Within AM05, orthorhombic MnFeB2 (Amm2, No. 38) is found to have a volume per atom of 8 Å³ per atom.